Simulation summary

crystal & symmetry & system & functional & remark & result \\
\hline
FePd2Ni4 & C2/m & (100) surface, 12.7 Å film & DFT (PBEsol) & - & N(E) within ~0.2 eV of EF 1.327 states/eV per atom; spin polarization around the Fermi energy -75.60 %; largest on-site spin moment 2.967 μB \\
(001) FeB-type titanium monosilicide surface & Pnma & t_film = 5.0 Å & DFT-LDA & - & N(E) within ~0.2 eV of EF 1.219 states/eV per atom \\
ditantalum silicide (Ta2Si) & I4/mcm & (101) surface, t_film = 5.8 Å & DFT (PBEsol) & - & N(E) within ~0.2 eV of EF 0.857 states/eV per atom \\
FeCoB2 & Pmn21 & (100) surface, 6.0 Å film & DFT (PBEsol) & - & N(E) within ~0.2 eV of EF 0.643 states/eV per atom; spin polarization around the Fermi energy -58.52 %; largest on-site spin moment 1.782 μB \\
(0001) Sn2Li5 surface & R-3m & t_film = 19.8 Å & DFT (PBEsol) & - & N(E) within ~0.2 eV of EF 0.353 states/eV per atom \\
TiHfSe2Te2 & P2/m & two-dimensional crystal, layer count 1 & PBE+D3(BJ) & - & N(E) within ~0.2 eV of EF 0.287 states/eV per atom \\
(110) Ni3Co2Fe surface & P4mm & t_film = 6.9 Å & DFT (PBEsol) & - & N(E) within ~0.2 eV of EF 1.238 states/eV per atom; spin polarization around the Fermi energy -71.57 %; largest on-site spin moment 2.907 μB \\
dicalcium nitride (Ca2N) & R-3m & (11-20) surface, t_film = 10.7 Å & DFT (PBEsol) & - & N(E) within ~0.2 eV of EF 0.362 states/eV per atom \\
(0001) rhombohedral antimony surface & - & t_film = 7.3 Å & WC & - & N(E) within ~0.2 eV of EF 0.096 states/eV per atom \\
(0001) hcp copper surface & - & t_film = 6.2 Å & DFT (PBE) & doubtful & N(E) within ~0.2 eV of EF 0.356 states/eV per atom \\
TaSi2 & I4/mmm & (001) surface, 8.2 Å film & revPBE & - & N(E) within ~0.2 eV of EF 0.376 states/eV per atom \\
1T-chromium ditelluride & P-3m1 & two-dimensional crystal, 3 monolayers & DFT (PBE) & - & N(E) within ~0.2 eV of EF 0.567 states/eV per atom; spin polarization around the Fermi energy 50.55 %; largest on-site spin moment 2.790 μB \\
B2 AlNi & Pm-3m & (110) surface, 16.4 Å film & DFT-LDA & - & N(E) within ~0.2 eV of EF 0.457 states/eV per atom \\
lutetium nickel borocarbide (LuNi2B2C) & I4/mmm & (100) surface, t_film = 5.1 Å & r2SCAN meta-GGA & - & N(E) within ~0.2 eV of EF 0.514 states/eV per atom \\
AlInCu & - & (110) thin film, ≈9 Å thick, In → Mg substitution at the outermost In sites & DFT-LDA & doubtful & N(E) within ~0.2 eV of EF 0.340 states/eV per atom \\
NiRuGe4 & R-3m & - & r2SCAN meta-GGA & - & N(E) within ~0.2 eV of EF 0.431 states/eV per atom \\
(110) Zr2HfCN2 surface & I4mm & t_film = 4.6 Å & DFT (PBE) & - & N(E) within ~0.2 eV of EF 0.439 states/eV per atom \\
hafnium monocarbide (HfC) & - & (110) thin film, thickness: approx. 14 Å & revPBE & doubtful & N(E) within ~0.2 eV of EF 0.299 states/eV per atom \\
SnMn3 & P63/mmc & - & DFT (PBEsol) & doubtful & N(E) within ~0.2 eV of EF 0.961 states/eV per atom; spin polarization around the Fermi energy 19.12 % \\
(010) Al5Cu4Fe surface & C2/m & t_film = 4.0 Å & DFT (PBEsol) & - & N(E) within ~0.2 eV of EF 0.574 states/eV per atom; spin polarization around the Fermi energy -14.46 %; largest on-site spin moment 1.757 μB \\
ZrTiN2 & Pmmn & (100) surface, 6.2 Å film & DFT (PBE) & - & N(E) within ~0.2 eV of EF 0.482 states/eV per atom \\
HfNi3 & P63/mmc & (0001) surface, 8.6 Å film & RPBE & doubtful & N(E) within ~0.2 eV of EF 0.623 states/eV per atom \\
molybdenum (Mo) & Im-3m & (111) surface, t_film = 5.4 Å & DFT (PBE) & - & N(E) within ~0.2 eV of EF 1.275 states/eV per atom \\
CuSnO2 & P4mm & sheet, 4 layers & vdW-DF & doubtful & N(E) within ~0.2 eV of EF 0.381 states/eV per atom \\